Calculated properties

Calculations on LiGdCl4 in I41/a (temperature: 300) with HSE06 yield a 4ph share of the total scattering rate of heat-carrying phonons at 300 K (HSE06 phonon BTE) of 9.4 % and a κ-weighted median phonon MFP (HSE06, BTE, 300 K) of 21.5 nm.
Calculations on YMgO in Cmce, No. 64 with r2SCAN yield a total magnetic moment per atom of 0.00 μB/atom.
With r2SCAN+rVV10, we obtain for CsSbS2 in P21/c a crystallographic density Dx of 4.12 g/cm3, a formation energy ΔEcp relative to the most competing phases of -24 meV per atom and a crystal binding energy relative to isolated atoms of 3.32 eV/atom.
With r2SCAN, of the electrons alone, at long wavelengths, we obtain for chalcopyrite BeSnAs₂ in I4̄2d, No. 122 a birefringence δ of 0.114 and a real part of the refractive index of 3.385.
Calculations on GdCo4B in P6/mmm with r2SCAN yield a ΔHf of -0.20 eV/atom.
Calculations on chalcopyrite CuAlS2 in I-42d (gap: HSE06, wavelength: 589, thickness: 500) with an independent-particle absorption spectrum (r2SCAN, shifted to HSE06's gap) yield a calculated blueshift of the optical absorption onset from the electronic band gap of 0.21 eV, a n(589 nm) of 2.46 and a birefringence value (Δn) at λ = 589 nm of 0.022. When CuAlS2 (I-42d) is measured, the refractive index is 2.4 (chalcopyrite).
With r2SCAN, we obtain for Ti(SeO₃)₂ in P2₁/c, No. 14 a crystallographic density Dx of 3.46 g/cm3, a formation energy ΔEcp relative to the most competing phases of -54 meV per atom and a crystal binding energy relative to isolated atoms of 4.61 eV/atom.
Calculations on A15 Nb₃Rh with r2SCAN yield a total magnetic moment per atom of 0.00 μB/atom.
With the bands' velocities (r2SCAN, with PBEsol's spin-orbit correction), we obtain for Hf₂SnP in P6₃/mmc, No. 194 a Drude plasma frequency calculated with r2SCAN of 4.11 eV.
With r2SCAN, we obtain for Ta₃C in R3̄m, No. 166 a total magnetic moment per atom of 0.00 μB/atom.
Calculations on La₂Rh₃Bi₂ in I2₁3, No. 199 with Meep, on r2SCAN+rVV10 yield a wire-grid extinction ratio (ER) at λ = 365 nm of 31.3 dB and a wire-grid transmission for the passed polarisation at 365 nm of 65 %.
Calculations on Zn₂GeSiAs₄ in I4̄, No. 82 with strained cells' stresses (r2SCAN) yield a longitudinal modulus used as AMSET input of 135 GPa.
With r2SCAN, from the optical spectrum, we obtain for TaRhGe in Pnma an ωp,intra of 1.55 eV.
With Boltzmann equation in r2SCAN, with K's mass set to 133, we obtain for KErTe₂ in R3̄m, No. 166 (temperature: 300, mass of: K, mass: 133.0) a r2SCAN Boltzmann-transport lattice thermal conductivity κ_lat at 300 K, averaged over x, y and z, with the mass of one element artificially changed of 2.04 W/m-K, a r2SCAN Boltzmann-transport lattice thermal conductivity κl along the best-conducting direction at 300 K after mass substitution on one element of 2.34 W/m-K, a κ_lat along the lowest-conductivity axis (T = 300 K, BTE, r²SCAN, mass of one atomic species changed) of 1.45 W/m-K, a ratio of maximum to minimum directional lattice thermal conductivity at 300 K from the Boltzmann transport equation with r2SCAN and an altered atomic mass for one element of 1.61, a mean phonon thermal conductivity of the isotopically pure crystal at 300 K from the Boltzmann transport equation in r2SCAN, with the mass of one element altered of 2.06 W/m-K and a r²SCAN BTE mode-averaged phonon linewidth normalized by frequency at 300 K with mass substitution on one element of 1.60 %.
With r2SCAN, we obtain for Y₃C in Immm, No. 71 a relative width of the superconducting gap distribution on the Fermi surface in r2SCAN, with any spin-orbit coupling correction of 44 %, an intrinsic London penetration depth from r²SCAN, with any correction for spin-orbit coupling of 96 nm, an intrinsic coherence length ξ0 (r²SCAN, SOC-corrected where applicable) of 45 nm, a λ⟨ω²⟩ (r2SCAN, with any SOC correction) of 420 meV² and an α²F-weighted log-average phonon energy from r2SCAN, including any correction for SOC of 17.1 meV.
Calculations on Ti₄TaN₅ (001) in I4/m, No. 87 with r2SCAN yield an E_surf of 1.46 J/m².